rhombohedral GaYNa$_{2}$Cl$_{6}$ (R3) | r2SCAN+rVV10 | VB1–VB2 splitting 1.45 eV
orthorhombic In$_{2}$HfSc (Cmmm) | r²SCAN | Sc-projected spin moment magnitude from a calculation with spin-orbit coupling 0.47 Bohr magnetons | Hf-projected spin moment magnitude from a calculation with spin-orbit coupling 0.16 Bohr magnetons
tetragonal Sn$_{4}$NbTi (I4/mcm) | r²SCAN | Ti 3d partial density of states at the Fermi level per eV per Ti atom 1.07 | Nb 4d partial density of states at the Fermi level per eV per Nb atom 1.04 | Sn 5s partial density of states at the Fermi level per eV per Sn atom 0.039 | Sn 5p partial density of states at the Fermi level per eV per Sn atom 0.37
La2HfO5 (C2/c) | r²SCAN | B$_{0}$ 146 GPa